Computed values

[GGA-PBE] ordered LiBr0.75Cl0.25 [No. 221], shear strain of +1.12% between the [001] and [110] directions: effective mass of electrons = 0.38 m₀
[PBE+D3(BJ)] Hf1 S1 Se1 [No. 160], uniaxial [1-100] strain of +1%: effective mass of electrons = 0.27 m₀